We ran r²SCAN on a Ga atom (with a share of the trapped electrons; neighbours O at 1.84, 1.97 and 2.02 Å; nearest metal Zn at 2.58 Å; 1.48 Å from the defect) at an O vacancy holding one H (charge -1; as H on metal; the missing O was bonded to 1 In and 2 Ga; nearest metals Ga at 1.5 Å, Zn at 1.6 Å, Zn at 2.3 Å, Ga at 2.5 Å and Ga at 3.0 Å) in InGaZnO4 in the amorphous phase (remark: a learned potential made the glass; metals trap two of the electrons, and in HSE06 such forms are almost never as stable as charge +1) and found that its defect-induced increase in the s-electron population of the atom's sphere is 0.13.